Calculated properties

Task: estimate the SevenNet-0+D3(BJ) (machine-learned potential) result for rhombohedral RbK4CuSb2 (R-3m, No. 166).
Answer: softest optical mode frequency at q = 0 (negative if unstable) 34.67 cm-1

Q: What does AM05 give for cubic LiZnGe (F-43m, No. 216)?
A: The softest optical mode frequency at q = 0 (negative if unstable) is 106.4 cm-1.